Computed values

hexagonal SiC (space group P63mc), phosphorus occupying the carbon site at a single Shockley fault with (4,2) stacking on the (0001) plane, 6H polytype, Zhdanov symbol read towards the Si-terminated face, charge state q = +1; r2SCAN meta-GGA; QTAIM charge of P in the site adjacent to the fault plane: -2.19 e; d_min(P–X) at the site nearest the fault plane, X = any neighboring atom: 2.146 angstrom; Bader charge on P in the bulk-like region far from the fault: -2.17 e; shortest interatomic distance to P at a site far from the fault: 2.143 angstrom
InP, Sb_In, charge +2, atom: P with 1 Sb at 2.52 Å and 3 In at 2.63 Å, 2.5 Å from the defect; r2SCAN meta-GGA; ground-state Bader charge of P: -0.72 e; change in P Bader charge relative to the perfect crystal: 0.10 e